Simulation summary

Hg2Ge2PAs3 (space group C2, no. 5), C2-ordered, unlike-pair fraction 42% / LDA (remark: doubtful: it includes the strain energy of another functional's geometry) / energy per atom referenced to the C2-ordered phase with 50% unlike pairs 3.987 meV per atom